Calculated properties

When an O vacancy with added H near the interface of amorphous Al2O3 on monolayer WSe2 (1.7 Å into the amorphous Al2O3 from interface 1) is calculated with HSE06+D3(BJ) (remark: one site in one model; one charge is only metastable; the passivant doesn't stay bonded at the defect; a nearby site is lower; a lower state of another sort isn't counted; includes a wider rearrangement of the stack; an unsure charge correction; its depth differs with its charge; this method missed its lab check), the (+3/+1) charge transition level above the VBM of monolayer WSe2 is -0.67 eV.